tetragonal Rb2InBr5 (P4/mmm); PBEsol+D3(BJ); elastic tensor component C11: 34.47 GPa; elastic tensor component C12: 3.40 GPa; elastic tensor component C13: 5.00 GPa; elastic tensor component C33: 50.75 GPa; elastic tensor component C44: -0.04 GPa; ω_max(Γ) of the simulation cell: 206.8 cm-1